| Compound | Symmetry | Functional | Result |
|---|---|---|---|
| VCrAl | I4mm | HSE | theoretical least direct gap 1.12 eV |
| C11H9ClN2 | #2 | r2SCAN+rVV10 | bulk over shear modulus 2.12; longitudinal sound speed 3.66 km/s; transverse sound speed 1.97 km/s; mean sound speed 2.20 km/s; Debye temperature 306 K; minimum lattice thermal conductivity 0.92 W/(m K) |
| scandium gallium aluminum nitride (Sc4GaAlN2) | #187 | r²SCAN | permittivity at 633 nm (ε1) 3.9; permittivity at 633 nm (ε2) 12 |
| strontium palladium oxide (SrPd4O8) | #166 | HSE | theoretical least direct gap 1.52 eV |
| copper iron chloride (CuFe2Cl8) | #12 | r2SCAN+U+rVV10 | energy above hull 88 meV/atom; density 2.81 g/cm³ |
| titanium aluminum nitride (Ti2AlN) | #166 | r²SCAN | wavelength (dip in reflectance) 630 nm; reflectance (dip in reflectance) 48 % |
| strontium manganese tantalum oxide (SrMnTaO5) | #15 | HSE | theoretical band gap 2.89 eV |
| C10H8N4S | #154 | r2SCAN+rVV10 | mean Bader basin volume (C) 10.7 Å³; mean Bader basin volume (H) 5.7 Å³; mean Bader basin volume (N) 13.9 Å³; mean Bader basin volume (S) 25.4 Å³ |
| Sc-Mg-Ir compound ScMg3Ir8 | #156 | r²SCAN | resistivity times mean free path along worst axis 16.6 ×10⁻¹⁶ Ω m² |
| silver scandium aluminum telluride (Ag2ScAlTe4) | #82 | r2SCAN+rVV10 | electrons per atom (filled shells, Ag 4d) 9.9; band centre from the valence band top (filled shells, Ag 4d) -3.32 eV; electrons per atom (filled shells, Sc 3d) 1.6; band centre from the valence band top (filled shells, Sc 3d) -1.46 eV; electrons per atom (filled shells, Al 3p) 1.8; electrons per atom (filled shells, Te 5s) 1.7 |
| magnesium iridium gallium silicide (Mg2Ir5GaSi2) | #127 | r²SCAN | permittivity at 633 nm (ε1) -1.5; permittivity at 633 nm (ε2) 14 |
| As2O7Ti | #15 | r2SCAN shifted to the HSE06 gap | refractive index at long wavelengths 1.92; electronic permittivity 3.68; refractive index at 589 nm 1.96; birefringence at long wavelengths 0.078; birefringence at 589 nm 0.089; Abbe number 27 |